Simulation summary

Hf7S12 (P-1); r2SCAN meta-GGA; closest Hf–S contact distance: 2.47 Å
Au6Ge2Sb (C2/m); r2SCAN meta-GGA; closest Au–Ge contact distance: 2.60 Å; closest Au–Sb contact distance: 2.76 Å
Mg2Ni2Cu (P4/mbm); r2SCAN meta-GGA; shortest Ni–Ni bond length: 2.24 Å; closest Ni–Cu contact distance: 2.37 Å; closest Mg–Ni contact distance: 2.56 Å
ZnF2·4H2O (Pca21); r2SCAN+rVV10; closest O–H contact distance: 0.98 Å; closest H–F contact distance: 1.54 Å; closest Zn–F contact distance: 2.03 Å
Ca2Ni2GaC (Immm); r2SCAN meta-GGA; closest Ni–C contact distance: 1.76 Å; closest Ni–Ga contact distance: 2.37 Å; closest Ca–C contact distance: 2.60 Å
La5AuIn4 (P4/mmm); r2SCAN meta-GGA; closest La–Au contact distance: 3.26 Å; closest La–In contact distance: 3.44 Å
Fe3Ir8 (C2/m); r2SCAN meta-GGA; closest Fe–Ir contact distance: 2.66 Å; shortest Ir–Ir bond length: 2.67 Å
Cs2GeTeS2 (C2/m); r2SCAN+rVV10; closest Ge–S contact distance: 2.16 Å; closest Ge–Te contact distance: 2.52 Å; closest Cs–S contact distance: 3.43 Å
Sc3Ti2NbN6 (C2/m); r2SCAN meta-GGA; closest Ti–N contact distance: 2.14 Å; closest Nb–N contact distance: 2.18 Å; closest Sc–N contact distance: 2.20 Å
Sr5In2As (I4/mcm); r2SCAN meta-GGA; shortest In–In bond length: 2.88 Å; closest Sr–In contact distance: 3.32 Å; closest Sr–As contact distance: 3.49 Å
C7H10N6O8S (P-1); r2SCAN+rVV10; shortest C–C bond length: 1.37 Å; closest C–S contact distance: 1.69 Å
ScMnCo2C (P4/mmm); r2SCAN meta-GGA; closest Mn–C contact distance: 1.93 Å; closest Co–C contact distance: 1.95 Å; closest Sc–Co contact distance: 2.74 Å
Ba4IrBr4 (C2/m); r2SCAN+rVV10; closest Ba–Ir contact distance: 2.85 Å; closest Ba–Br contact distance: 3.24 Å
CaSc2Au2 (P4/mbm); r2SCAN meta-GGA; closest Sc–Au contact distance: 2.91 Å; closest Ca–Au contact distance: 3.11 Å
PrHg (Pm-3m); r2SCAN meta-GGA; closest Pr–Hg contact distance: 3.33 Å
SrRhIr2Ga4 (R-3m); r2SCAN meta-GGA; closest Rh–Ga contact distance: 2.53 Å; closest Ir–Ga contact distance: 2.55 Å; closest Sr–Ga contact distance: 3.19 Å
Na2TiCl6 (R-3); r2SCAN+rVV10; closest Ti–Cl contact distance: 2.35 Å; closest Na–Cl contact distance: 2.75 Å
Cs2SbCl6 (I41/amd); r2SCAN+rVV10; closest Sb–Cl contact distance: 2.43 Å; closest Cs–Cl contact distance: 3.53 Å
Ta2CAs (P63/mmc); r2SCAN meta-GGA; closest Ta–C contact distance: 2.22 Å; closest Ta–As contact distance: 2.66 Å
TlMn3Br8 (R-3m); r2SCAN+U+rVV10; closest Mn–Br contact distance: 2.70 Å; closest Tl–Br contact distance: 2.92 Å
Fe3Pu(BO3)4 (C2); r2SCAN+U; closest B–O contact distance: 1.36 Å; closest Fe–O contact distance: 1.96 Å; closest Pu–O contact distance: 2.38 Å
Ca2Zn2GeSi (P-6m2); r2SCAN meta-GGA; closest Zn–Ge contact distance: 2.44 Å; closest Zn–Si contact distance: 2.44 Å; closest Ca–Zn contact distance: 3.19 Å
Ca4RhAu2 (R-3m); r2SCAN meta-GGA; closest Ca–Rh contact distance: 3.00 Å; closest Ca–Au contact distance: 3.01 Å
BaLa2Te4 (Cmcm); r2SCAN+rVV10; closest La–Te contact distance: 3.12 Å; closest Ba–Te contact distance: 3.41 Å